crystal, space group, case, functional, remark, mean electron mass [m_e], observed
LaSc₂AlN₄, P2/m, -, DFT (PBE), -, 0.27, -
LuInGa₂O₆, P-3m1, -, DFT (PBE), -, 0.29, -
ferroelectric orthorhombic hafnium oxide, -, -, DFT (PBEsol), -, 1.83, -
LaHfNO₂, Pmma, on the lattice of LaTiNO2, r2SCAN meta-GGA, -, 0.50, -
aragonite-type lead carbonate, -, -, DFT (PBEsol), -, 0.64, -
cubic MoF6, Im-3m, -, r2SCAN meta-GGA, doubtful, 7.96, -
Sr2H3I, P-3m1, +2% uniaxial strain along [1-100], r2SCAN meta-GGA, -, 0.55, -
WMo₃S₄Se₄, P3m1, -2% biaxial strain in the (0001) plane, r2SCAN+rVV10, -, 0.57, -
BaSrP₄O₁₂, P2/m, -, RPBE, -, 0.55, -
In₃GaSe₃S, -, "freestanding sheet, -0.75% biaxial strain in its plane", r2SCAN meta-GGA, -, 0.24, -
ZrGeO₄ (zirconium germanate), P-4m2, -, WC, -, 0.24, -
K2TeOF4, Cmcm, at 1.5 GPa, PBE+D3, -, 1.86, -
YGaAl₂O₆, R3, -, DFT (PBEsol), -, 0.38, -
CrI₂ (chromium(II) iodide), P2₁, -, TPSS, -, 0.97, -
ordered GaP₀.₅As₀.₅, Cm, "-3% biaxial strain in the (100) plane, other dimensions held", DFT-LDA, -, 0.34, -
YScTaNbO8, P2, -, r2SCAN meta-GGA, -, 2.25, -
BaO, P4/nmm, on the lattice of PbO, r2SCAN+rVV10, -, 0.53, "unstrained BaO (phase not stated): electron mass 0.86 m_e (500 to 700 K, polaron, Hall mobility)"
SiO₂ (silica), Fddd, "+1% uniaxial strain along [100], other dimensions held", DFT (PBEsol), -, 0.52, "SiO2 (amorphous): electron mass 0.5 m_e (film, tunnelling effective mass, thermally grown thin oxide, Fowler-Nordheim tunnelling)"
PtS2, -, "sheet, +4% biaxial strain in its plane", r2SCAN meta-GGA, -, 0.42, -
Sn₂GeSiO₈, Pm, -1.5% biaxial strain in the (001) plane, DFT (PBEsol), -, 0.25, -
AlIn4GaTe3Se3, -, "sheet, -0.75% biaxial strain in its plane", DFT (PBE), -, 0.15, -
ScInAl₂N₄, I-4, -, DFT (PBEsol), -, 0.31, -
ordered Na₀.₂₅Li₁.₇₅O, Cm, -, DFT (PBE), -, 0.66, -
Ca₂ScAsO₆, I4/m, -, DFT (PBEsol), -, 0.59, -